Calculated properties

## thermal ALD of Mo on Mo(110) from MoCp(CO)2(NO), then N2H4, doses: 10 Pa for 2 s then 100 Pa for 10 s, with 5 s purges
a mean-field microkinetic model on rev-vdW-DF2 (worse than guessing on published processes) results
remark: this model missed its lab check; the model has no sink for the precursor's carbon, so any that stays limits growth; saturation is unsure, as dense layers rebuild the surface; no growth of Mo, with solid MoN favoured; that may be false, as this functional puts deposition too far uphill; not yet steady
net growth per cycle of molybdenum at a deposition temperature of 400 °C: 0.14 atoms/nm²